DFT results

Calculations on NaCl-type LaSe with r2SCAN+rVV10 yield a density of 6.44 g/cm^3, an atomization energy per atom of 5.74 eV/atom and a total DOS at the Fermi energy of 0.62 per eV per atom. As measured, it has a cohesive energy of 1062 kJ/mol (extrapolated to 0 K from high temperature, Knudsen effusion mass spectrometry).
Calculations on AcPt2Ga3 (space group Cmcm, no. 63) with r2SCAN yield a density of 11.75 g/cm^3, an E_hull (compound itself excluded from the hull) of 107 meV per atom, an atomization energy per atom of 4.74 eV/atom and a total DOS at the Fermi energy of 0.31 per eV per atom.
With r2SCAN, we obtain for La2MgSnO6 (space group R-3, no. 148) a density of 6.66 g/cm^3, an E_hull (compound itself excluded from the hull) of 14 meV per atom and an atomization energy per atom of 6.05 eV/atom.
Calculations on Na2PbF6 (space group P-31m) with r2SCAN+rVV10 yield a density of 4.56 g/cm^3, an E_hull (compound itself excluded from the hull) of 75 meV per atom and an atomization energy per atom of 3.71 eV/atom.
With r2SCAN+rVV10, we obtain for Sr2SeCl2 (space group P-3m1, no. 164) a density of 3.72 g/cm^3, an E_hull (compound itself excluded from the hull) of 35 meV per atom and an atomization energy per atom of 4.52 eV/atom.
With r2SCAN, we obtain for SrCu2O2 (space group I41/amd) a density of 5.61 g/cm^3, an E_hull (compound itself excluded from the hull) of 22 meV per atom and an atomization energy per atom of 4.58 eV/atom. As measured, it has a density of 5.54 g/cm³ (single crystal, X-ray density, X-ray diffraction).
Calculations on LiZnAlF6 (space group P2, no. 3) with r2SCAN yield a density of 3.97 g/cm^3, an E_hull (compound itself excluded from the hull) of 31 meV per atom and an atomization energy per atom of 4.59 eV/atom.
With r2SCAN, we obtain for Ti4W8B16H (space group Cm, no. 8) (ISPIN = 1) a density of 11.33 g/cm^3, an atomization energy per atom of 6.93 eV/atom and a total DOS at the Fermi energy of 0.289 per eV per atom.